Calculated properties

- Ti$_{7}$CuAl$_{4}$(010) surface [Pm]: r2SCAN surface energy 1.77 J m-2
- Na$_{2}$W$_{2}$O$_{7}$(001) surface [Cmce]: r2SCAN surface energy 0.46 J m-2
- (N$_{2}$O)(SO$_{2}$F$_{2}$)$_{3}$(113) surface [P1]: r2SCAN+rVV10 surface energy 0.13 J m-2
- Pb$_{2}$BiVO$_{6}$(310) surface [Cmc2$_{1}$]: r2SCAN (remark: perhaps lowered by a distortion) surface energy 0.27 J m-2
- CoCuZnGa [F-43m], (110) surface: r2SCAN surface energy 1.27 J m-2
- MnGa$_{14}$SiAs$_{16}$(010) surface [Cm]: r2SCAN surface energy 0.69 J m-2
- Zr$_{2}$Mo$_{3}$C$_{5}$(10$\bar{1}$3) surface [P6$_{3}$/mmc]: r2SCAN surface energy 2.65 J m-2
- CaY$_{6}$TcSi$_{8}$O$_{28}$(101) surface [P1]: r2SCAN surface energy 1.17 J m-2